DFT results

With r²SCAN, we obtain for orthorhombic Ca₂CoCuN₂ (Pmmm, orthorhombic) (T/K = 300) a cubic anharmonic force as a percentage of the harmonic force at classical thermal displacements of 18, a four-phonon percentage of the total scattering rate of heat-carrying phonons of 11 and a percent of lattice heat conduction due to interband phonon tunneling of 2.
Calculations on orthorhombic Pd₃Ti₂ (Cmcm, orthorhombic) (T/K = 600) with r²SCAN yield a cubic anharmonic force as a percentage of the harmonic force at classical thermal displacements of 26, a four-phonon percentage of the total scattering rate of heat-carrying phonons of 18 and a percent of lattice heat conduction due to interband phonon tunneling of 23.
Calculations on tetragonal Ba₂O₂Se₂Sn (I4/mmm, tetragonal) (T/K = 300) with r²SCAN yield a cubic anharmonic force as a percentage of the harmonic force at classical thermal displacements of 19, a four-phonon percentage of the total scattering rate of heat-carrying phonons of 9 and a percent of lattice heat conduction due to interband phonon tunneling of 6.
Calculations on Li2O (Fm-3m) (at 300 K) with r²SCAN yield a cubic anharmonic force as a percentage of the harmonic force at classical thermal displacements of 18, a four-phonon percentage of the total scattering rate of heat-carrying phonons of 11 and a percent of lattice heat conduction due to interband phonon tunneling of 3.
With r²SCAN, we obtain for orthorhombic Ge₃SiTi₂ (Pmma, orthorhombic) (T/K = 300) a cubic anharmonic force as a percentage of the harmonic force at classical thermal displacements of 16, a four-phonon percentage of the total scattering rate of heat-carrying phonons of 4 and a percent of lattice heat conduction due to interband phonon tunneling of 2.
Calculations on rhombohedral LaLuO₃ (R-3, rhombohedral) (T/K = 600) with r²SCAN yield a cubic anharmonic force as a percentage of the harmonic force at classical thermal displacements of 21, a four-phonon percentage of the total scattering rate of heat-carrying phonons of 8 and a percent of lattice heat conduction due to interband phonon tunneling of 16.
With r2SCAN+rVV10, we obtain for orthorhombic BiSbSe₃ (Pnma, orthorhombic) (T/K = 300) a cubic anharmonic force as a percentage of the harmonic force at classical thermal displacements of 20, a four-phonon percentage of the total scattering rate of heat-carrying phonons of 7 and a percent of lattice heat conduction due to interband phonon tunneling of 16.
Calculations on arsenopyrite-type FeSSb (T/K = 300) with r²SCAN yield a cubic anharmonic force as a percentage of the harmonic force at classical thermal displacements of 13, a four-phonon percentage of the total scattering rate of heat-carrying phonons of 2 and a percent of lattice heat conduction due to interband phonon tunneling of 1.